First-principles data

Within HSE12s, ordered LaIn$_{0.5}$Ga$_{1.5}$Al$_2$ (Amm2) (+1.6% [001] uniaxial strain) is found to have a calculated band gap of 0.00 eV.

rhombohedral nickel trifluoride (R-3c) was studied in BLYP, where its lowest zone-center optical phonon frequency (negative if imaginary) equals -409.5 cm-1.

Mn2PtGe (P4/mmm) (-1.2% uniaxial strain along [100]) was studied in HSE12, where its calculated band gap equals 0.00 eV.

BrHSTl$_2$ (P2$_1$/m) was studied in TASK, where its calculated band gap equals 3.26 eV.